DFT results

| Compound | Symmetry | System | Functional | Remark | Result |
|---|---|---|---|---|---|
| Al2GeN4Zn | I-42m, No. 121 | neutral vacant Ge site, Ge-rich limit | r2SCAN meta-GGA | - | change in total magnetic moment 0.0 μB |
| Br8NaPu3 | R-3m, No. 166 | - | r2SCAN+rVV10 | - | E_exf 11.0 meV/Å²; exfoliation energy per atom 61 meV atom⁻¹; monolayer DOS at EF 0.54 per eV per atom; monolayer WF 3.93 eV |
| H2I2O3Pb3 | C2/m, No. 12 | (001) surface plane, outermost layer I, subsurface Pb, from the bulk band edges | HSE06 hybrid DFT | - | electron affinity χ 3.60 eV |
| NaS2Sn | R-3m, No. 166 | (0001) surface plane, outermost layer a half layer of Na, subsurface S | r2SCAN meta-GGA | - | surface relaxation Δz of the outer Na atoms (relative to the slab center, outward positive) -0.36 Å |
| wurtzite GaN | - | B substituting for Ga neighboring S substituting for N | HSE06 hybrid DFT | - | spin magnetic moment in the +1 charge state 0 μB |
| PtSbSr | P-6m2, No. 187 | (0001) surface plane, outermost layer PtSb, subsurface Sr | r2SCAN+rVV10 | - | work function φ 5.13 eV |
| GeO8Zr3 | I-42m, No. 121 | H interstitial | DD-RSH-CAM | - | E(-/+) - E_VBM 5.02 eV; E_CBM - E(-/+) 1.72 eV |
| AlCl4Li | P2_1/c, No. 14 | (100) surface plane, outermost layer Cl, subsurface Li, from the bulk band edges | HSE06 hybrid DFT | - | IP 8.88 eV |
| BeNa2O4Si | P2_1/c, No. 14 | vacant O site, Wyck. 4e, frac. coords [0.06, 0.24, 0.38] | DD-RSH-CAM | further charges may be stable | E(+/2+) - E_VBM 4.93 eV; E_CBM - E(+/2+) 4.35 eV; E(0/+) - E_VBM 5.01 eV; donor ionization energy (0/+) 4.27 eV |
| ordered Mg0.25Zn0.75S | P-43m, No. 215 | Al substituting for Zn | DD-RSH-CAM | - | E(0/+) - E_VBM 4.32 eV; donor ionization energy (0/+) 0.05 eV; acceptor ionization energy (-/0) 4.34 eV; E_CBM - E(-/0) 0.03 eV |
| Ca4N2S | Cmcm, No. 63 | (130) surface plane, outermost layer CaS, subsurface 2 Ca | r2SCAN meta-GGA | - | surface relaxation Δz of the outer Ca atoms (relative to the slab center, outward positive) 0.14 Å; surface relaxation Δz of the outer S atoms (relative to the slab center, outward positive) 0.07 Å |
| Bi1.5Ir0.5Te3 | R-3m, No. 166 | disordered solid solution | r2SCAN+rVV10 | - | average Bi–Te nearest-neighbor distance 3.16 Å; average Ir–Te nearest-neighbor distance 2.73 Å |
| N2Te3Y4 | P2_1/c, No. 14 | (001) surface plane, outermost layer Te, subsurface 2 Te, from the bulk band edges | r2SCAN+rVV10 | - | IP 5.37 eV |
| 4H-SiC | P63mc | Ge on Si's site next to P on C's site | HSE06 hybrid DFT | - | spin magnetic moment in the +1 charge state 0 μB |
| monoclinic HfO2 | - | F substituting for O neighboring Mg substituting for Hf | r2SCAN meta-GGA | the host may rearrange around F_O–Mg_Hf(+1) | association energy for (F_O–Mg_Hf)[+] formed from F_O[+] + Mg_Hf[0] (energy cost of separating the pair) 0.52 eV |
| F6LiRh | R-3, No. 148 | (0001) surface plane, outermost layer a half layer of Li, subsurface 3 F, from the bulk band edges | HSE06 hybrid DFT | - | electron affinity χ 8.60 eV |